First-principles data

At the LAK on r2SCAN geometries level, an In atom (bonded to 5 O; 2.87 Å from the defect) at an O vacancy (charge +2; the missing O was bonded to 3 In and 1 Zn; nearest metals Zn at 1.9 Å, In at 1.9 Å, In at 2.6 Å, In at 2.9 Å and In at 3.0 Å) in amorphous oxide with a metal composition of In:Ga:Zn = 3:1:2 (remark: such values missed their lab check, which had only other elements; a learned potential made the glass) shows a quadrupole coupling C_Q of ¹¹⁵In of -154 MHz.